Computed values

When MoW3O12 (space group Pm) is calculated with MVS (remark: doubtful), the harmonic mean of the directional hole effective masses is 1.516 m₀.

We ran hybrid DFT (HSE06) on Ba2HgAsSb (space group P21/m) and found that its harmonic mean of the directional hole effective masses is 0.142 m₀, its Hill shear modulus is 13.67 GPa, its Young's modulus (Voigt–Reuss–Hill average) is 35.30 GPa, its polycrystalline Poisson's ratio ν (Hill average) is 0.291, its longitudinal wave velocity of the polycrystalline aggregate is 2.782 km s⁻¹ and its polycrystalline shear wave velocity is 1.510 km s⁻¹.

We ran OFR2 on MgHgO2 (space group C2/c) and found that its harmonic mean of the directional hole effective masses is 1.088 m₀.

We ran LMBJ on MgCd3Se2S2 (space group Cmm2) and found that its harmonic mean of the directional hole effective masses is 0.598 m₀.

We ran AM05 on PbSe$_2$Te$_2$Zn$_3$ (space group Pm) (remark: doubtful) and found that its harmonic mean of the directional hole effective masses is 0.479 m₀.

When ordered In$_{0.75}$Al$_{0.25}$P$_{0.5}$Sb$_{0.5}$ (space group Cm) is calculated with DFT (r2SCAN), the harmonic mean of the directional hole effective masses is 0.126 m₀.

We ran DFT (LDA) on chalcopyrite MgSb$_2$Sn and found that its harmonic mean of the directional hole effective masses is 0.091 m₀.

When Pb$_4$SSnTe$_4$ (space group R3m) is calculated with TASK, the harmonic mean of the directional hole effective masses is 0.146 m₀.

We ran vdW-DF-cx on ordered In$_{0.5}$Al$_{0.5}$N (space group P3m1) and found that its harmonic mean of the directional hole effective masses is 0.423 m₀.

When B2NP (space group P-4m2) (+0.8% biaxial strain in the (001) plane) is calculated with LAK, the harmonic mean of the directional hole effective masses is 0.298 m₀, the total energy per atom referenced to zero strain is 1.654 meV atom⁻¹ and the mean biaxial stress (tension positive) is 3.966 GPa.

We ran DFT (r2SCAN) on ordered Sn$_{0.1}$Si$_{0.5}$Ge$_{0.4}$ (space group Imm2) and found that its harmonic mean of the directional hole effective masses is 0.161 m₀, its highest zone-center phonon frequency of the computed cell is 405.9 cm-1 and its SnGe$_9$–SnSi$_9$ mixing energy (Imm2 endmembers as reference) is 20.63 meV atom⁻¹.

When As$_2$BaCa$_8$P$_4$ (space group P1) is calculated with TASK, the harmonic mean of the directional hole effective masses is 0.906 m₀.